Within r²SCAN+U, NiMnO3 (R3c) (remark: without scattering by spins) is found to have a BTE-calculated LTC along the a axis at 300 K using r2SCAN+U of 26.04 W/(m·K), a r2SCAN+U phonon thermal conductivity in the b direction at 300 K from the Boltzmann transport equation of 26.04 W/(m·K), a lattice thermal conductivity along the c axis at 300 K (BTE, r2SCAN+U) of 28.27 W/(m·K), a maximum directional κ_L at 300 K from the r2SCAN+U phonon Boltzmann transport equation of 28.27 W/(m·K) and an average κ_L at 300 K without isotope scattering (r2SCAN+U, phonon BTE) of 27.27 W/(m·K). Within r²SCAN+U, Cs3Cu5O4 (P21) is found to have a BTE-calculated LTC along the a axis at 300 K using r2SCAN+U of 0.54 W/(m·K), a r2SCAN+U phonon thermal conductivity in the b direction at 300 K from the Boltzmann transport equation of 0.47 W/(m·K), a lattice thermal conductivity along the c axis at 300 K (BTE, r2SCAN+U) of 0.37 W/(m·K), a maximum directional κ_L at 300 K from the r2SCAN+U phonon Boltzmann transport equation of 0.54 W/(m·K), a Λ_50 (r2SCAN+U phonon BTE, 300 K) of 8.5 nm and an average κ_L at 300 K without isotope scattering (r2SCAN+U, phonon BTE) of 0.45 W/(m·K). Within r²SCAN+U, KNaNi2O4 (P21/c) (remark: without scattering by spins) is found to have a BTE-calculated LTC along the a axis at 300 K using r2SCAN+U of 5.19 W/(m·K), a r2SCAN+U phonon thermal conductivity in the b direction at 300 K from the Boltzmann transport equation of 9.31 W/(m·K), a lattice thermal conductivity along the c axis at 300 K (BTE, r2SCAN+U) of 11.39 W/(m·K), a maximum directional κ_L at 300 K from the r2SCAN+U phonon Boltzmann transport equation of 11.40 W/(m·K) and an average κ_L at 300 K without isotope scattering (r2SCAN+U, phonon BTE) of 8.59 W/(m·K). BaCoTeO6 (P312) was studied in r²SCAN+U (remark: without scattering by spins), where its BTE-calculated LTC along the a axis at 300 K using r2SCAN+U equals 8.32 W/(m·K), its r2SCAN+U phonon thermal conductivity in the b direction at 300 K from the Boltzmann transport equation equals 6.97 W/(m·K), its lattice thermal conductivity along the c axis at 300 K (BTE, r2SCAN+U) equals 4.32 W/(m·K), its maximum directional κ_L at 300 K from the r2SCAN+U phonon Boltzmann transport equation equals 8.32 W/(m·K) and its average κ_L at 300 K without isotope scattering (r2SCAN+U, phonon BTE) equals 6.59 W/(m·K). CdZn3Ni4Pd2Pt2O16 (C2) was studied in r²SCAN+U (remark: without scattering by spins), where its BTE-calculated LTC along the a axis at 300 K using r2SCAN+U equals 16.68 W/(m·K), its r2SCAN+U phonon thermal conductivity in the b direction at 300 K from the Boltzmann transport equation equals 17.30 W/(m·K), its lattice thermal conductivity along the c axis at 300 K (BTE, r2SCAN+U) equals 16.90 W/(m·K), its maximum directional κ_L at 300 K from the r2SCAN+U phonon Boltzmann transport equation equals 17.50 W/(m·K) and its average κ_L at 300 K without isotope scattering (r2SCAN+U, phonon BTE) equals 17.22 W/(m·K). T′-phase La2CuO4 was studied in r²SCAN+U (remark: without scattering by spins), where its BTE-calculated LTC along the a axis at 300 K using r2SCAN+U equals 8.42 W/(m·K), its r2SCAN+U phonon thermal conductivity in the b direction at 300 K from the Boltzmann transport equation equals 8.42 W/(m·K), its lattice thermal conductivity along the c axis at 300 K (BTE, r2SCAN+U) equals 4.36 W/(m·K), its maximum directional κ_L at 300 K from the r2SCAN+U phonon Boltzmann transport equation equals 8.42 W/(m·K) and its average κ_L at 300 K without isotope scattering (r2SCAN+U, phonon BTE) equals 7.09 W/(m·K). Within r²SCAN+U, BaCuO2(O2) (P-1) (remark: without scattering by spins) is found to have a BTE-calculated LTC along the a axis at 300 K using r2SCAN+U of 2.55 W/(m·K), a r2SCAN+U phonon thermal conductivity in the b direction at 300 K from the Boltzmann transport equation of 2.75 W/(m·K), a lattice thermal conductivity along the c axis at 300 K (BTE, r2SCAN+U) of 2.35 W/(m·K), a maximum directional κ_L at 300 K from the r2SCAN+U phonon Boltzmann transport equation of 3.27 W/(m·K) and an average κ_L at 300 K without isotope scattering (r2SCAN+U, phonon BTE) of 2.65 W/(m·K). Mg3VO4 (R-3m) was studied in r²SCAN+U (remark: without scattering by spins), where its BTE-calculated LTC along the a axis at 300 K using r2SCAN+U equals 32.60 W/(m·K), its r2SCAN+U phonon thermal conductivity in the b direction at 300 K from the Boltzmann transport equation equals 32.60 W/(m·K), its lattice thermal conductivity along the c axis at 300 K (BTE, r2SCAN+U) equals 21.30 W/(m·K), its maximum directional κ_L at 300 K from the r2SCAN+U phonon Boltzmann transport equation equals 32.60 W/(m·K) and its average κ_L at 300 K without isotope scattering (r2SCAN+U, phonon BTE) equals 31.25 W/(m·K). TbBiV2W2O12 (Pc) was studied in r²SCAN+U (remark: without scattering by spins), where its BTE-calculated LTC along the a axis at 300 K using r2SCAN+U equals 4.00 W/(m·K), its r2SCAN+U phonon thermal conductivity in the b direction at 300 K from the Boltzmann transport equation equals 3.22 W/(m·K), its lattice thermal conductivity along the c axis at 300 K (BTE, r2SCAN+U) equals 2.85 W/(m·K), its maximum directional κ_L at 300 K from the r2SCAN+U phonon Boltzmann transport equation equals 4.00 W/(m·K) and its average κ_L at 300 K without isotope scattering (r2SCAN+U, phonon BTE) equals 3.36 W/(m·K). Within r²SCAN+U, VO(AsO4) (Cc) is found to have a BTE-calculated LTC along the a axis at 300 K using r2SCAN+U of 5.50 W/(m·K), a r2SCAN+U phonon thermal conductivity in the b direction at 300 K from the Boltzmann transport equation of 2.61 W/(m·K), a lattice thermal conductivity along the c axis at 300 K (BTE, r2SCAN+U) of 5.26 W/(m·K), a maximum directional κ_L at 300 K from the r2SCAN+U phonon Boltzmann transport equation of 6.28 W/(m·K), a Λ_50 (r2SCAN+U phonon BTE, 300 K) of 19.2 nm and an average κ_L at 300 K without isotope scattering (r2SCAN+U, phonon BTE) of 3.98 W/(m·K). Mg11NiO12 (P4/mmm) was studied in r²SCAN+U (remark: without scattering by spins), where its BTE-calculated LTC along the a axis at 300 K using r2SCAN+U equals 37.57 W/(m·K), its r2SCAN+U phonon thermal conductivity in the b direction at 300 K from the Boltzmann transport equation equals 37.57 W/(m·K), its lattice thermal conductivity along the c axis at 300 K (BTE, r2SCAN+U) equals 31.32 W/(m·K), its maximum directional κ_L at 300 K from the r2SCAN+U phonon Boltzmann transport equation equals 37.57 W/(m·K) and its average κ_L at 300 K without isotope scattering (r2SCAN+U, phonon BTE) equals 37.35 W/(m·K). Within r²SCAN+U, Mg30ZnCrO32 (P4/mmm) (remark: without scattering by spins) is found to have a BTE-calculated LTC along the a axis at 300 K using r2SCAN+U of 24.32 W/(m·K), a r2SCAN+U phonon thermal conductivity in the b direction at 300 K from the Boltzmann transport equation of 24.32 W/(m·K), a lattice thermal conductivity along the c axis at 300 K (BTE, r2SCAN+U) of 22.69 W/(m·K), a maximum directional κ_L at 300 K from the r2SCAN+U phonon Boltzmann transport equation of 24.32 W/(m·K) and an average κ_L at 300 K without isotope scattering (r2SCAN+U, phonon BTE) of 24.68 W/(m·K).